Task: estimate the PBE result for a nitrogen dopant on an oxygen site in Li<sub>2</sub>PdO<sub>2</sub> (space group Immm) (N doping level: 6.25%).
Answer: a-axis length 3.023 Å, b-axis length 3.802 Å, c 9.300 Å, avg. dopant–NN distance (6 neighbors) 2.058 Å and ΔV<sub>atom</sub>/V<sub>atom</sub> 0.548 %

Q: What does PBEsol give for a magnesium dopant on a silicon site (next to 1 Ge and 3 Si) in Ge<sub>2</sub>Si<sub>3</sub> (space group Cm) (1/18 substitution)?
A: The substitution energy is 1.85 eV.